Q: What does DFT (r2SCAN) give for the Al₃MnN₄ (10-1) surface in Cm (remark: may be polar)?
A: The surface energy is 2.15 J/m².

Q: What does DFT (r2SCAN) give for Th₂MnN₃ in Immm?
A: The bulk modulus is 202 GPa.

Q: What does r2SCAN+D4 give for the As₂Se₃ (101) surface in C2/m?
A: The surface energy is 0.22 J/m².

Q: What does r2SCAN+rVV10 give for SnSc₂Te₅ in Cm (no spin)?
A: The density is 5.72 g/cm³, the cohesive energy is 4.01 eV/atom and the states at Fermi level is 0.169 per eV per atom.

Task: estimate the DFT (r2SCAN) result for Zn₂PN₃ in P6₃mc.
Answer: net magnetic moment 0.00 μB per atom

Task: estimate the r2SCAN+rVV10 result for Bi₄Al₄Sc in Pm (no spin).
Answer: theoretical band gap 0.00 eV

Q: What does DFT (r2SCAN) give for Ba4Mn2ScSbO10F in I41md?
A: The density is 6.12 g/cm³, the energy above competing phases is 64 meV/atom and the cohesive energy is 5.46 eV/atom.

Q: What does r2SCAN+U give for Fe₂NiO₄ in Pmma?
A: The theoretical band gap is 1.53 eV.